DFT results

PW6B95-D3(BJ)//ωB97X-D3(BJ) run on gas-phase ligand exchange MoHCp(CO)3 + AlH3 → MoH2(CO)3 + AlH2Cp (remark: not checked against measurements; a species has a lower, rearranged form) finished: reaction enthalpy at 298 K = 233.3 kJ/mol
optB88-vdW//rev-vdW-DF2 run on the reaction CHOH* → CH* + OH* on Ni/Si-terminated NiSi(111) (remark: the same calculation in rev-vdW-DF2 missed its lab check) finished: activation barrier from the adsorbed reactant = 0.06 eV
HSE06 run on oxygen-vacancy–sulfur complex near the interface of an amorphous HfO2 film on amorphous InGaZnO4, in the amorphous InGaZnO4, 0.8 Å away from interface 1 (remark: one site in one model; this method missed its lab check) finished: isotropic S-33 hyperfine coupling of the atom with the most spin (charge state +3) = 102.6 MHz
unimolecular rate theory on r2SCAN-D4//PBE0-D3(BJ) run on gaseous SiF3N(CH3)2, 10 Pa in 100 Pa of N2 (remark: the same calculation in ωB97M-V missed its lab check on main-group rates) finished: log10 of an upper bound on the total one-step unimolecular decomposition rate in s⁻¹ (100 °C) = -27.4, log10 of an upper bound on the total one-step unimolecular decomposition rate in s⁻¹ (200 °C) = -17.5, log10 of an upper bound on the total one-step unimolecular decomposition rate in s⁻¹ (300 °C) = -11.0, log10 of an upper bound on the total one-step unimolecular decomposition rate in s⁻¹ (400 °C) = -6.5, temperature at which an upper bound on the total one-step unimolecular decomposition rate reaches 0.01 s⁻¹ = 540 °C
r2SCAN run on amorphous InGaZnO4, O atom (bonded to 1 In, 1 Ga and 2 Zn; 2.47 Å from the defect) at an O vacancy (charge +2; the missing O was bonded to 3 In and 1 Zn; nearest metals In at 2.1 Å, Zn at 2.2 Å, In at 2.4 Å, In at 2.9 Å and Ga at 3.0 Å) (remark: not checked against measurements; a learned potential made the glass; without the cell's charged background, about 0.2 eV higher per unit of positive charge; with the core hole its sign may differ) finished: initial-state O 1s binding-energy shift (relative to its element's mean in the defect-free film) = 0.64 eV, initial-state O 1s binding-energy shift (relative to the same atom without the defect) = 0.55 eV
transition-state theory on CCSD(T)//PBE0-D3(BJ) run on gas-phase reaction SbH2(NEtMe) → SbH3 + MeN=CHMe (remark: not checked against measurements) finished: log10 of the high-pressure rate constant in s⁻¹ (200 °C) = -16.0, log10 of the high-pressure rate constant in s⁻¹ (300 °C) = -10.8, log10 of the high-pressure rate constant in s⁻¹ (400 °C) = -7.2
RPBE//rev-vdW-DF2 run on reaction Al(N(CH3)3)* → Al* + N(CH3)3* on Rh(111) precovered with 9.9 AlCl per nm², periodic surface cell of 1.01 square nanometres (remark: the saddle has no imaginary mode on a rigid slab; the surface itself rearranges; the layer rearranges into a higher form than its reference, and a lower one may exist; it binds differently on the clean surface) finished: energy of the transition state less that on the clean surface, both relative to the gas = 1.38 eV
PBE0-D3(BJ)//ωB97X-D3(BJ) run on the gas-phase dissociative electron attachment e⁻ + SeH(SMe) → Se(SMe) + H⁻ (remark: not checked against measurements) finished: thermochemical threshold energy at 0 K = 2.07 eV